Calculated properties

Calculations on the reaction Ru(cymene)(chd) → C16H21Ru* + H* (by C-H scission; Ru(cymene)(chd) = (1,3-cyclohexadiene)(p-cymene)ruthenium) at a full inhibitor layer of acetylacetone (enol) (bound by Hacac → C5H7O2* + ½ H2; 2.5 per nm²) on bare ruthenium(0001) (cell footprint 1.57 nm², gas pressure set to 10 Pa) with transition-state theory on optB88-vdW//r2SCAN+rVV10 (remark: not checked against measurements; a spectator ligand has slipped on or left its metal; other bonds change too; the inhibitors move aside, over an unknown barrier; with estimated vibrations) yield a log10 of the reverse rate constant in s⁻¹ at 250 °C of -0.1.

With transition-state theory on r2SCAN+rVV10, we obtain for the reaction Hf(NMe2)4 → C8H23HfN4* + H* (by C-H scission; Hf(NMe2)4 = tetrakis(dimethylamido)hafnium) at a full inhibitor layer of methanethiol (bound by MeSH → CH3S* + ½ H2; 8.1 per nm²) on bare tungsten(110) (cell footprint 1.48 nm², gas pressure set to 10 Pa) (remark: not checked against measurements; a product has no bond to the surface, and might desorb; with estimated vibrations) a log10 of the reverse rate constant in s⁻¹ at 250 °C of -3.0.

Calculations on the reaction [CH3O]* + Ru(PhEt)(Et-chd) → [CH3O]Ru(PhEt)* + Et-chd (Ru(PhEt)(Et-chd) = (1-ethyl-1,4-cyclohexadiene)(ethylbenzene)ruthenium) at a full inhibitor layer of trimethoxy(propyl)silane (bound by Si(nPr)(OMe)3 → SiC5H13O2* + CH3O*; 1.7 per nm²) on bare (100) face of TiN (cell footprint 1.78 nm², gas pressure set to 10 Pa) with transition-state theory on r2SCAN+rVV10 (remark: not checked against measurements; a spectator ligand has slipped on or left its metal; from a constrained structure, not a true saddle; with estimated vibrations) yield a log10 of the reverse rate constant in s⁻¹ at 250 °C of -4.1 and a log10 of the reaction probability per surface collision at 250 °C of -22.4.